missing aluminum atom near the interface of Al$_{0.5}$Ga$_{0.5}$N coherently grown on GaN(0001), 4.1 Å into the Al0.5Ga0.5N from interface 1, the Ga face, (0001), of GaN against Al0.5Ga0.5N, at a site bonded to 4 N / DFT-HSE06 (remark: one site in one model; the defect moves or rebonds away from this site; this method missed its lab check) / Fermi-contact term A$_{iso}$ for N-14, atom of highest spin density, q = +4 30.4 MHz
an O vacancy with 2 N in place of 2 O beside it near the interface of amorphous HfO2 on amorphous In2O3, 1.3 Å into the amorphous In2O3 from interface 1 / DFT-HSE06 (remark: one site in one model; the defect moves or rebonds away from this site; this method missed its lab check) / Fermi-contact term A$_{iso}$ for N-14, atom of highest spin density, q = +5 49.7 MHz
V_O with added N near the a-HfO$_{2}$/a-SiO$_{2}$ interface, 2.0 Å into the amorphous HfO2 from interface 1 / DFT-HSE06 (remark: one site in one model; this method missed its lab check) / Fermi-contact term A$_{iso}$ for N-14, atom of highest spin density, q = +2 32.6 MHz
substitutional N on an O site near the amorphous HfO$_{2}$/amorphous InGa$_{3}$Zn$_{2}$O$_{8}$ interface, 2.3 Å into the amorphous InGa3Zn2O8 from interface 1, at a site bonded to 2 Ga + 1 In / DFT-HSE06 (remark: one site in one model; this method missed its lab check) / Fermi-contact term A$_{iso}$ for N-14, atom of highest spin density, q = +2 40.4 MHz